Simulation summary

When ZnCd3Se4 (#38) is calculated with r2SCAN meta-GGA (remark: doubtful: the k-mesh, or the interpolation on it, may be too coarse), the reflectance at 589 nm is 20.52 %, the refractive index at 589 nm is 2.641 and the extinction coefficient at 589 nm is 0.187.
When titanium(II) sulfide (#187) is calculated with HSE12, the density of states within about 0.4 eV of the Fermi level is 0.105 states/eV per atom.